Simulation summary

At the HSE06 level, dithorium oxide phosphate [Cmce, orthorhombic] shows a high-frequency relative permittivity of 2.80, a real part of the refractive index of 1.67, a linear birefringence of 0.075, a below-bandgap Fresnel reflectance of 0.063 and an electronic polarizability α_e of 19.3 Å³ per formula unit.

According to HSE06, NiNb2O6 [C2/m] has a high-frequency relative permittivity of 5.40, a real part of the refractive index of 2.32, a linear birefringence of 0.329, a below-bandgap Fresnel reflectance of 0.159 and an electronic polarizability α_e of 14.5 Å³ per formula unit.

At the HSE06 level, CaO9P2V2 [Pnma, orthorhombic] shows a high-frequency relative permittivity of 3.21, a real part of the refractive index of 1.79, a linear birefringence of 0.066, a below-bandgap Fresnel reflectance of 0.080 and an electronic polarizability α_e of 17.0 Å³ per formula unit.

At the r2SCAN and r2SCAN+rVV10 level, CaMgTe2 [R-3m, rhombohedral] shows a high-frequency relative permittivity of 6.60, an ε_ionic of 8.35, a real part of the refractive index of 2.57, a linear birefringence of 0.009, a below-bandgap Fresnel reflectance of 0.193 and an electronic polarizability α_e of 18.0 Å³ per formula unit.

At the r2SCAN level, praseodymium formate [R3m, rhombohedral] shows a high-frequency relative permittivity of 2.91, an ε_ionic of 3.79, a real part of the refractive index of 1.71, a linear birefringence of 0.015, a below-bandgap Fresnel reflectance of 0.068 and an electronic polarizability α_e of 12.5 Å³ per formula unit.

According to r2SCAN, AsO3Y [R3m, rhombohedral] has a high-frequency relative permittivity of 3.23, an ε_ionic of 3.79, a real part of the refractive index of 1.80, a linear birefringence of 0.080, a below-bandgap Fresnel reflectance of 0.081 and an electronic polarizability α_e of 8.84 Å³ per formula unit.

At the HSE06 level, Cl2Cu3O6Se2 [C2/m, monoclinic] shows a high-frequency relative permittivity of 3.80, a real part of the refractive index of 1.95, a linear birefringence of 0.251, a below-bandgap Fresnel reflectance of 0.103 and an electronic polarizability α_e of 22.5 Å³ per formula unit.

According to HSE06, silver(I) thiocyanate [C2/c, monoclinic] has a high-frequency relative permittivity of 4.12, a real part of the refractive index of 2.03, a linear birefringence of 0.345, a below-bandgap Fresnel reflectance of 0.116 and an electronic polarizability α_e of 8.71 Å³ per formula unit.